At the r2SCAN+rVV10 level, TiGaCs2S4 (Fddd) shows a hole effective mass along a of 9.6 m0.
At the r2SCAN+rVV10 level, AsTe2 (P21) shows a m*h (19° off [10−1]) of 0.52 m0, a m*h (14° off [101]) of 1.1 m0 and a hole eff. mass (b direction) of 1.3 m0.
At the r2SCAN+rVV10 level, C14H17N5 (P-1) shows a m*h (19° off [110]) of 7.3 m0 and a m*h (10° off [1−10]) of 15 m0.
At the r2SCAN level, Ga5O8H (P63mc) shows a mh (∥ ab) of 5.9 m0 and a hole effective mass along the c axis of 3.0 m0.
According to r2SCAN+rVV10, CeCsS2 (P63/mmc) has a mh (∥ ab) of 24 m0.
At the r2SCAN+rVV10 level, CaSn2S4 (Pnma) shows a hole effective mass along a of 0.93 m0, a hole eff. mass (b direction) of 1.9 m0 and a hole effective mass along the c axis of 3.3 m0.
According to r2SCAN+rVV10, Rb2PaU2S6 (C2/m) has a hole effective mass along a of 8.4 m0 and a hole eff. mass (b direction) of 9.1 m0.
At the r2SCAN+rVV10 level, Ag3Ca2Cl8 (C2/m) shows a hole eff. mass (b direction) of 7.9 m0, an effective hole mass along a direction tilted 17° from the normal to the b–c plane of 9.6 m0 and a hole effective mass at 17° from the c axis of 31 m0.
At the r2SCAN+rVV10 level, C10H8N2O8Se2V2 (P-1) shows a hole effective mass at 6° from the a axis of 14 m0.
At the r2SCAN+rVV10 level, BiGd3O4I4 (Amm2) shows a hole eff. mass (b direction) of 0.39 m0 and a hole effective mass along a of 1.0 m0.
According to r2SCAN+rVV10, AgYCaTeSe2 (Cmcm) has a hole effective mass along a of 0.22 m0, a hole effective mass along the c axis of 1.2 m0 and a hole eff. mass (b direction) of 8.7 m0.
According to r2SCAN, NdLaN2 (R-3m) has a mh (∥ ab) of 0.34 m0 and a hole effective mass along the c axis of 0.43 m0.